Simulation summary

| compound | symmetry | theory | remark | e-ph resistivity at 300 K (I ∥ ab) [uOhm cm] | c-axis electron-phonon resistivity at 300 K [uOhm cm] | electron-phonon coupling parameter | electron mean free path at 300 K [nm] |
|---|---|---|---|---|---|---|---|
| HfTiZnCu | P4mm | DFT-r2SCAN | - | 18.22 | 49.76 | 0.246 | 8.345 |
| Ba₃Sr | P6̄m2 | DFT-PBEsol | doubtful | 103.2 | 123.5 | 0.427 | 3.389 |